First-principles data

α-Al2O3 (R-3c), Sn on Al's site, charge 0, spin 1/2, about C3 symmetry, nucleus: Al with 6 O at 1.85 to 2.01 Å, 4.94 Å from the atom with the most spin, mean of 3 alike
functional: PBEsol on HSE06 geometries
remark: this charge is never the stable one; the isotropic part lacks core polarization
²⁷Al isotropic hyperfine coupling constant: 5.54 MHz
axial hyperfine coupling constant b of ²⁷Al with A∥ = a + 2b: 0.22 MHz

AlN, defect pair of a vacant Al site and B incorporated on the Al sublattice, charge -2, spin 1/2, about C1 symmetry, nucleus: Al with 4 N at 1.88 to 1.90 Å, 4.65 Å from the atom with the most spin
functional: PBEsol on HSE06 geometries
remark: the isotropic part lacks core polarization
²⁷Al isotropic hyperfine coupling constant: 4.76 MHz
axial hyperfine coupling constant b of ²⁷Al with A∥ = a + 2b: 0.84 MHz